Simulation summary

| formula | symmetry | system | functional | remark | result | measured |
|---|---|---|---|---|---|---|
| crystal of GaAs with zinc doping of 10^17.6 per cm³, thermally annealed at 500 °C following 1000 °C growth at anion share 0.4 under hydrogen at 10^−2 bar | - | - | VASP (PBEsol with hybrid band edges) | - | log10 of the holes per cm³ 17.55; log10 of the solubility per cm³ 20.13; supersaturation -1.26 eV | - |
| CdTe: CdTe with 1 As and 3 Se added, and 3 Te removed, in charge state +1, structure a2e60e | - | - | Our DFT code (PBEsol) | - | energy from the start 0.22 eV | - |
| MgO: MgO with 1 B, 1 O and 2 H added, and 2 Mg removed, in charge state −1, structure d0785a | - | - | Our DFT code (PBEsol) | - | energy from the start -7.52 eV | - |
| tetragonal CaCu$_{2}$S$_{2}$ | P4$_{2}$/m, no. 84 | - | r2SCAN | - | formation energy -1.06 eV per atom | - |
| orthorhombic Li$_{2}$Si$_{2}$O$_{5}$ | Pbcn, no. 60 | - | r2SCAN | - | formation energy -2.83 eV per atom | Li2Si2O5 (phase not stated): formation enthalpy = -602.5 kcal/mol (298 K) |
| tetragonal Th$_{2}$Rh | I4/mcm, no. 140 | - | r2SCAN | - | formation energy -0.59 eV per atom | - |
| Heusler Ni$_{2}$MnAl | - | - | r2SCAN | - | computed band gap 0.00 eV | - |
| tetragonal AgGaSnS$_{4}$(100) surface | I-4, no. 82 | - | band alignment in G0W0 (on r2SCAN's bands) | - | ionisation energy by G0W0 7.52 eV; electron affinity by G0W0 at the most stable face 4.71 eV | - |
| tetragonal BeGa$_{2}$Se$_{4}$ | P-42m, no. 111 | - | HSE06+D3 | - | formation energy -0.77 eV per atom | - |
| tetragonal Ba$_{7}$Bi$_{3}$O$_{2}$(110) surface | I4/mmm, no. 139 | - | PBE | - | work function 2.07 eV | - |
| orthorhombic Ca$_{3}$Mg$_{4}$Si$_{4}$ | Immm, no. 71 | - | PBEsol | - | formation energy -0.40 eV per atom | - |
| tetragonal UIr$_{2}$Si$_{2}$ | I4/mmm, no. 139 | H in an interstitial position (H$_\text{i}$) | r2SCAN | - | binding energy of one added H atom -0.77 eV; volume that one added H atom takes up 2.1 Å³; change of the cell's net moment with one H atom added 0.09 μB | - |
| Cs3Hg2F7 | I4/mmm | - | an optimally tuned hybrid (PBE-based) | - | tuned share of exact exchange at short range 39.0 %; spread of the Wannier function that it's tuned on 0.62 Å² | - |
| NdNi2Sn2 | I4/mmm | - | r2SCAN | - | density 8.19 g/cm³; energy above competing phases 49 meV/atom; states at Fermi level 0.66 per eV per atom | - |
| Si: silicon with 1 C and 1 Si added, in charge state +2, structure 19a96a | - | - | Our DFT code (PBEsol) | - | energy from the start 0.40 eV | - |
| HO–Si–Si(O)–SH dimer structure (applied strain: +0.5%) | - | - | r2SCAN ΔSCF with a full core hole | - | O 1s shift -0.07 eV; Si 2p shift of the right atom 1.04 eV | - |
| monoclinic BaGeCl$_{4}$ | P2$_{1}$, no. 4 | - | vdW-DF-cx | - | energy above competing phases 3 meV/atom | - |
| Cl\|Si5\|NC at −2% strain with 16×10¹² holes per cm² | - | - | VASP (PBE, rigid bands) | - | Stark shift of the gap -54 meV; gate voltage -2.11 V; capacitance-equivalent thickness 1.66 nm | - |
| monoclinic YNbN$_{2}$ | Cm, no. 8 | - | PBE | - | magnetic moment 0.00 μB per atom | - |
| orthorhombic NiPdF$_{4}$ | Cmmm, no. 65 | - | r2SCAN | - | magnetic moment 0.00 μB per atom | - |
| RbBa3(N3)Te3 | P2/m | - | r2SCAN | - | density 4.31 g/cm³; energy above competing phases 19 meV/atom; cohesive energy 4.13 eV/atom | - |
| (111) diamond surface with 2/3 ML F and 1/3 ML H coverage at a strain of −1.2% | - | - | PBEsol | - | grafting energy 0.701 eV per site | - |
| cubic GaN, doped with 10^16 cm⁻³ Mg, grown at 1000 °C with anion share 0.8 and 10^−1 bar of hydrogen, annealed at 800 °C | - | - | VASP (PBEsol with hybrid band edges) | hydrogen from H2 or its compound with the anion, whichever gives it the lower chemical potential | acceptor level 0.127 eV | - |
| rhombohedral LiYS$_{2}$ | R-3m, no. 166 | - | r2SCAN | - | volume 20.4 Å³ per atom | - |
| crystal of ZnO with nitrogen doping of 10^15.3 per cm³, thermally annealed at 900 °C following 1000 °C growth at anion share 0.8 under hydrogen at 10^0 bar | - | - | Our DFT code (r2SCAN) | hydrogen from H2 or its compound with the anion, whichever gives it the lower chemical potential | Fermi level at 300 K 0.987 eV; acceptor level 0.627 eV; supersaturation 1.20 eV | - |
| pyrazine-bridged coordination polymer [Mg(TiF$_{6}$)(C4H4N2)2] | - | - | Our DFT code (PBE-D4) | - | free diameter at the neck 3.58 Å; binding of CO2 48.6 kJ/mol; binding of C2H2 51.8 kJ/mol; binding of Xe 35.2 kJ/mol | - |
| DyNiGe2 | Cmcm | (001) surface, no spin | r2SCAN | - | work function 4.14 eV | - |
| monoclinic Sr$_{2}$CeNiO$_{6}$ | P2$_{1}$/c, no. 14 | - | r2SCAN+U | - | volume 13.1 Å³ per atom | - |
| orthorhombic NaVO$_{2}$(OH)$_{2}$ | Fdd2, no. 43 | compare: mixture | PBEsol | - | band gap in PBEsol 3.47 eV | - |
| tetragonal Rb$_{2}$CF$_{6}$ | P-42$_{1}$m, no. 113 | - | r2SCAN | - | formation energy -2.37 eV per atom | - |
| trigonal YSnSbO$_{6}$ | P-31c, no. 163 | - | HSE06 | - | computed band gap 4.98 eV | - |
| Pb2ScTaO6 | R3 | - | r2SCAN | - | volume 13.6 Å³ per atom | - |